First-principles data

When LaRhSi3 (I4mm) is calculated with rSCAN (remark: doubtful: it includes the strain energy of another functional's geometry), the ΔHf is -0.84 eV per atom.

We ran PBE0@PBE on ordered NaCl0.5Br0.5 (#166) (+2% biaxial strain in the (10-10) plane, other dimensions held) and found that its calculated band gap is 5.93 eV.

When GdScO3 (#62) (+0.8% uniaxial strain along [010]) is calculated with PBEsol, the d_max from Gd to its first coordination shell is 2.881 Å and the ⟨ε⊥⟩ is -0.215 %.

We ran PBE on ScNbSi2 (#26) (-1.5% biaxial strain in the (001) plane) and found that its d_max from Si to its first coordination shell is 2.852 Å and its relative change in the (001) interplanar spacing is 1.371 %.

When RhNiAuZn (#216) is calculated with PBEsol, the ΔHf is -0.09 eV per atom.

When Li2FeTe2 (#115) is calculated with PBEsol (remark: not the ground state), the cell volume per atom is 24.4 Å³/atom.

When ScZnAlO4 (R3m) (-3.6% biaxial strain in the (0001) plane, other dimensions held) is calculated with HSE06, the calculated min. direct gap is 5.377 eV.

We ran PBEsol on ordered In0.5Ga1.5O3 (#8) (-2.4% biaxial strain in the (100) plane) and found that its strain energy per atom is 3.580 meV per atom and its mean in-plane normal stress in the tension-positive convention is -0.818 GPa.

We ran PBEsol on Pb2AsNbO6 (#25) and found that its ΔHf is -1.71 eV per atom.

We ran PBE on ordered Hf0.375Zr0.625Si (#6) and found that its electronic DOS in a window of about ±0.4 eV centered on the Fermi energy is 0.307 states/eV per atom.

When CoAg2Cu2 (#160) (+0.5% biaxial strain in the (0001) plane) is calculated with PBEsol, the electronic DOS in a window of about ±0.2 eV centered on the Fermi energy is 0.623 states/eV per atom, the near-EF spin polarization is -52.39 %, the maximum spin magnetic moment on a single atom is 1.658 μ_B and the mean in-plane normal stress in the tension-positive convention is 1.363 GPa.

We ran PBEsol on ordered Ge0.5Si2.5N4 (#6) and found that its lattice constant a is 7.677 Å, its unit-cell edge length b is 2.938 Å, its unit-cell edge length c is 7.701 Å, its mass density is 3.581 g/cm^3, its mean distance to the closest neighbouring atom is 1.742 Å and its lattice angle β of the conventional cell is 119.8 degrees.

When Co2Ni2Cu (#166) is calculated with PET-OMat-S (machine-learned potential), the ΔHf is 0.05 eV per atom.

When GaAlSe3 (#12) (at 1 GPa) is calculated with PBE, the cell volume per atom is 22.7 Å³/atom.

We ran r2SCAN on CsAgF3 (I4/mcm) (+2.4% biaxial strain in the (001) plane) and found that its relative change in the (001) interplanar spacing is -1.704 %.

We ran PBE on a 2D form of PtMoS4 and found that its work function φ is 5.22 eV.